DFT results

[HSE06 hybrid DFT] monoclinic ZrO2 (space group P21/c), C on O's site next to F on O's site, charge 0, spin 1/2, on the O site with 4 Zr at a mean 2.21 Å and the O site with 3 Zr at a mean 2.09 Å, about C1 symmetry, nucleus: F with 3 Zr at 2.12 to 2.35 Å, part of the defect, 2.64 Å from the atom with the most spin (remark: this charge is never the stable one; in a test radical the isotropic part was over 25% off the all-electron value): smallest-magnitude principal value of the ¹⁹F hyperfine tensor = -1.06 MHz, principal fluorine-19 hyperfine coupling of intermediate magnitude = -12.4 MHz, largest-magnitude principal value of the ¹⁹F hyperfine tensor = -16.5 MHz, core-polarisation correction to a_iso(¹⁹F) = -0.95 MHz
[HSE06 hybrid DFT] alpha-quartz silicon(IV) oxide, complex formed by a fluorine dopant on an oxygen site and a sulfur dopant on an oxygen site, charge 0, spin 1/2, about C1 symmetry, nucleus: F with 1 Si at 1.58 Å, part of the defect, 2.88 Å from the atom with the most spin (remark: this charge is never the stable one; in a test radical the isotropic part was over 25% off the all-electron value): smallest-magnitude principal value of the ¹⁹F hyperfine tensor = -0.25 MHz, principal fluorine-19 hyperfine coupling of intermediate magnitude = -3.86 MHz, largest-magnitude principal value of the ¹⁹F hyperfine tensor = -4.02 MHz, core-polarisation correction to a_iso(¹⁹F) = 0.32 MHz